Calculated properties

Crystal & Symmetry & System & Method & Remark & Result \\
\hline
beta-Ga2O3 & C2/m & Ca on Ga's site next to interstitial Ga & HSE & - & pairing energy for Ca_Ga′ + Ga_i••• → (Ca_Ga–Ga_i)•• (energy cost of separating the pair) 1.62 eV; pairing energy for Ca_Ga′ + Ga_i• → (Ca_Ga–Ga_i)× (energy cost of separating the pair) 0.77 eV \\
m-hafnium oxide & - & complex of Al on the Hf site and an interstitial Li atom & HSE & - & pairing energy for Al_Hf× + Li_i• → (Al_Hf–Li_i)• (energy cost of separating the pair) 0.95 eV; pairing energy for Al_Hf′ + Li_i• → (Al_Hf–Li_i)× (energy cost of separating the pair) 1.16 eV \\
hexagonal gallium nitride & - & complex of Mn on the Ga site and a Ga self-interstitial & r²SCAN & Mn_Ga–Ga_i(+2) has rearranged away from the named sites & pairing energy for Mn_Ga′ + Ga_i••• → (Mn_Ga–Ga_i)•• (energy cost of separating the pair) 3.71 eV \\
monoclinic zirconia & - & complex of Ga on the Zr site and Hf on the Zr site & HSE & the host may rearrange around Ga_Zr–Hf_Zr(+2); the host may rearrange around Ga_Zr(+2) & pairing energy for Ga_Zr•• + Hf_Zr× → (Ga_Zr–Hf_Zr)•• (energy cost of separating the pair) -0.01 eV \\
low quartz (silica) & - & complex of S on the O site and an interstitial Cu atom & HSE & the host may rearrange around S_O–Cu_i(-1); the host may rearrange around Cu_i(-1) & pairing energy for S_O× + Cu_i′ → (S_O–Cu_i)′ (energy cost of separating the pair) 0.62 eV \\
HZO (HfZrO4) & No. 7 & complex of an O self-interstitial and an O self-interstitial, long-range-ordered alloy & r²SCAN & the host may rearrange around O_i–O_i(+4); O_i–O_i(+4) may not be converged; the host may rearrange around O_i(+2) & pairing energy for O_i•• + O_i•• → (O_i–O_i)•••• (energy cost of separating the pair) 0.07 eV \\